[HSE06-D3(BJ)//r²SCAN+rVV10 with a ωB97M-V cluster correction] Ge(100)-(2×1):H with one H per dimer atom, etch step (*Ge)2GeCl2 → the surface without it + GeCl2(g) (GeCl2 leaving; once the site has reacted with 1 HCl), 1.28 nm² supercell (remark: r2SCAN+rVV10 missed its lab check on barriers; the saddle may be that of another motion): activation barrier = 2.27 eV, reverse barrier (from the adsorbed products) = 0.11 eV, overall barrier (largest rise from any state to a later one, desorption included) = 2.89 eV
[RPBE//r²SCAN+rVV10] W(110) with 0.9 F per nm² on its terrace, etch step *WOF2 + *F → WOF3(g) (the W is an adatom, and takes F from the terrace), 1.13 nm² cell (remark: not checked against measurements; the saddle may be that of another motion): activation barrier = 0.53 eV, reverse barrier (from the adsorbed products) = 0.36 eV
[RPBE//r²SCAN+rVV10] hydrogen-passivated silicon (110) surface outside the reaction site, reaction SiH3Cl(g) → SiH3* + Cl* (dissociative adsorption) at two top atoms that face each other across a trough (bare Si and bare Si), surface cell area 1.25 nm² (remark: r2SCAN+rVV10 missed its lab check on barriers): activation barrier (from the adsorbed state) = 0.59 eV, transition-state energy (relative to the separated reactants) = 0.74 eV, reverse barrier = 2.37 eV, overall barrier (largest rise from any state to a later one) = 0.74 eV
[RPBE//r²SCAN+rVV10] hydroxylated α-cristobalite SiO2(101) with 4.9 single silanols per nm², reaction O-GeH3* + O3 → O-GeH2(OOOH)* (oxidant's insertion; following O-H* + Ge2H6 → O-GeH3* + GeH4; the grafted Ge is bonded to one O of the surface; GeH3 = germyl), surface cell area 1.63 nm² (remark: not checked against measurements; one determinant describes ozone poorly): activation barrier (from the adsorbed state) = 0.27 eV, transition-state energy (relative to the separated reactants) = 0.31 eV, reverse barrier = 2.55 eV, overall barrier (largest rise from any state to a later one) = 0.31 eV